Calculated properties

a free-standing (001) film of 8 cation layers cut from tetragonal (P42/nmc) ZrO2, indexed on a 3.6 × 3.6 × 5.2 Å cell, bare by r²SCAN+rVV10 (remark: not checked against measurements) → surface stress along the cell's 5.08 Å edge (positive if tensile) 1.92 N/m, surface stress perpendicular to the cell's 5.08 Å edge (positive if tensile) 1.92 N/m, magnitude of the shear surface stress along the cell's 5.08 Å edge 5.86 N/m